At the DFT (LDA) level, Sn2Ge2STeSe2 (Pm, #6) (remark: doubtful: it includes the strain energy of another functional's geometry) shows an energy relative to the composition-weighted average of Sn2Ge2SSe3 and Sn2Ge2STe3 in their Pm forms of 0.271 meV per atom.